Task: estimate the r²SCAN result for chlorine at the Σ3 (112)[1-10] symmetric tilt grain boundary in fcc rhodium (1 solute atom per 0.71 nm²) (remark: this method missed its lab check).
Answer: minimum segregation energy over all sites, relative to a substitutional site in bulk Rh (negative if bound) -1.16 eV